Simulation summary

Calculations on a (100)-oriented Ir$_4$In$_2$EuGe$_4$ surface (I$\bar{4}$2m, no. 121) (10.4 Å slab) with r²SCAN yield a mean density of states in a window of roughly ±0.2 eV centred on E$_F$ of 0.666 states/eV per atom, a spin polarization near the Fermi level of 40.97 % and a largest atomic spin magnetic moment of 6.931 Bohr magnetons. Calculations on phosphorus at the arsenic position in PdRuAs (F$\bar{4}$3m, no. 216) (1-in-16 replacement) with r²SCAN yield an energy of substitution of -0.8 eV. With DFT-LDA, we obtain for a neutral vacant calcium site (next to 3 Ca, 12 Ni and 1 Y) in Ni$_8$YCa$_3$ (Cm, no. 8) (36-atom host supercell, chemical potentials taken from the elemental phases) (remark: doubtful: it includes the strain energy of another functional's geometry) a defect formation energy of 1.3 eV. With DFT-LDA, we obtain for indium at the tin position (next to 4 S and 2 Se) in SnZrS$_3$Se (C2/m, no. 12) (1-in-4 replacement) a theoretical E$_{LUMO}$ − E$_{HOMO}$ of 0.000 eV. With HSE, we obtain for a (11$\bar{2}$0)-oriented PdCsO$_6$I surface (P312, no. 149) (7.7 Å slab) a theoretical minimum direct band gap of 1.931 eV. Calculations on Ta substituting for Nb (site 1 of 5) in Nb14ZnSn (P4/mmm) (1 in 28) with r²SCAN yield an energy of substitution of 0.1 eV. With HSE, we obtain for lead at the thallium position (site 1 of 2) in HgTl$_2$GeBr$_6$ (R3, no. 146) (1-in-6 replacement) (remark: doubtful) a total magnetization of the cell of 0.500 Bohr magnetons and a largest atomic spin magnetic moment of 0.186 Bohr magnetons. Calculations on 6R-calcium disilicide (R$\bar{3}$m, no. 166) with r²SCAN yield a unit-cell parameter a of 3.870 Å and a c-axis length of 30.33 Å. When CaSi2 (R-3m) is measured, a = 3.88, c = 30.4 Å (C12). Calculations on a (001)-oriented Al$_8$Rh surface (I4/mmm, no. 139) (7.9 Å slab) with HSEsol (remark: doubtful) yield a mean density of states in a window of roughly ±0.2 eV centred on E$_F$ of 0.291 states/eV per atom. With SCAN, we obtain for PtNiF$_6$ (R$\bar{3}$, no. 148) a largest atomic spin magnetic moment of 1.733 Bohr magnetons. Calculations on B substituting for Si in InSiTe3 (P-31m) (1 in 6) with HSE06+D3(BJ) yield a theoretical largest gap near E$_F$ of 0.889 eV and a theoretical E$_{LUMO}$ − E$_{HOMO}$ of 0.000 eV. Calculations on a (100)-oriented FeSrBa$_2$O$_6$ surface (I4/m, no. 87) (11.8 Å slab) with HSEsol yield a net magnetic moment μ of 0.4 Bohr magnetons per atom.